formula & case & functional & remark & change in E_ads with respect to the pristine surface (positive = less strongly bound) [eV] \\
\hline
NO on Mo(110) precovered with 1.7 ethylbenzene molecules per nm² & 1.75 nm² cell, PhEt: ethylbenzene & optB88-vdW//rev-vdW-DF2 & the same calculation in rev-vdW-DF2 missed its lab check on clean surfaces; the search may have missed a lower arrangement of the layer; the clean surface's cell may differ in width & -0.10 \\